Computed values

Th$_5$AlSi$_2$ (space group I4/mcm, No. 140); DFT (r2SCAN); bulk modulus 68 GPa